[PBEsol] Al (Fm-3m, #225), B atoms dispersed at random in the lattice interstices, c = 12.0/100 per lattice site: density = 2.70 g/cm^3, ΔV/V0 vs. the defect-free crystal with equal site count (uncertainty ≥ 0.5 percentage points) = 7.4 %